DFT results

When the calcium platinum iron silicide CaPtFeSi2 in No. 119 is calculated with LDA, the volume per atom is 15.5 Å³/atom.

When the lithium strontium bismuth oxide LiSr2BiO in No. 123 is calculated with r²SCAN, the volume per atom is 24.0 Å³/atom.